Computed values

Compound & Symmetry & Case & Method & Remark & Surface energy [J/m²] & lab value \\
\hline
α-Fe & - & (110) surface plane, slab thickness = 9.9 Å & AM05 & - & 3.13 & Fe (Im-3m): mean surface energy 1.95 J/m² (in ultra high vacuum or helium) \\
delta′-NbN & P6$_3$/mmc, no. 194 & (10$\bar{1}$0) surface plane, slab thickness = 10.2 Å & DFT-PBE & doubtful: it includes the strain energy of another functional's geometry & 2.13 & - \\
Ni$_3$Nb & Pmmn, no. 59 & (100) surface plane, slab thickness = 6.3 Å & PET-MAD-S 1.6 (machine-learned potential) & - & 2.45 & - \\
hexagonal close-packed Rh & - & (0001) surface plane, slab thickness = 10.8 Å & MACE-MPA-0 (machine-learned potential) & - & 1.83 & - \\
Fe2AlB2 & Cmmm & (100) surface, 8.7 Å film & PET-OMat-S (machine-learned potential) & - & 2.81 & - \\
Sc4InN5 & I4/mmm & (110) surface, 4.5 Å film & DFT-PBE & - & 1.02 & - \\
HfTiCrN$_3$ & I4mm, no. 107 & (110) surface plane, slab thickness = 4.3 Å & DFT (LDA) & doubtful: it includes the strain energy of another functional's geometry & 1.71 & - \\
InSc$_2$YN$_4$ & I4/mmm, no. 139 & (100) surface plane, slab thickness = 7.0 Å & RPBE & doubtful: it includes the strain energy of another functional's geometry & 0.78 & - \\
orthorhombic NiGe & - & (001) surface plane, slab thickness = 11.5 Å & DFT-PBEsol & - & 1.65 & - \\
BiInAuNi$_2$ & P3m1, no. 156 & (11$\bar{2}$0) surface plane, slab thickness = 6.5 Å & DFT (LDA) & doubtful: it includes the strain energy of another functional's geometry & 1.33 & - \\
TiSi$_2$ & Immm, no. 71 & (010) surface plane, slab thickness = 5.1 Å & DFT-r2SCAN & - & 1.95 & - \\
TiSe & Pnma, no. 62 & (010) surface plane, slab thickness = 3.4 Å & DFT-PBEsol & - & 0.82 & - \\
θ-Al$_2$O$_3$ & C2/m, no. 12 & (110) surface plane, slab thickness = 8.6 Å & PBE+D3(BJ) & doubtful: it includes the strain energy of another functional's geometry & 2.25 & Al2O3 (phase not stated): mean surface energy 0.905 J/m² (polycrystal) \\
Y$_2$TeO$_6$ & R$\bar{3}$, no. 148 & (10$\bar{1}$1) surface plane, slab thickness = 9.8 Å & MACE-MPA-0 (machine-learned potential) & - & 0.76 & - \\
FeTeS & P21/c & (010) surface, 11.8 Å film & BLYP & doubtful: it includes the strain energy of another functional's geometry & -0.11 & - \\
NiPtGe$_2$ & Pmn2$_1$, no. 31 & (100) surface plane, slab thickness = 7.2 Å & DFT-r2SCAN & - & 1.39 & - \\